Formula & System & Method & Remark & ¹⁷O quadrupole coupling constant (C_Q) [MHz] \\
\hline
non-crystalline InGaZnO4 & O atom (bonded to 2 In, 1 Ga and 1 Zn; 3.71 Å from the defect) at interstitial H (charge +1; as a hydroxyl; nearest metals Ga at 2.3 Å, Zn at 2.5 Å, Zn at 2.5 Å, In at 2.6 Å and Zn at 2.7 Å) & HSE06 on r²SCAN geometries & such values missed their lab check; a learned potential made the glass; the sign means little, as η is near 1 & 2.40 \\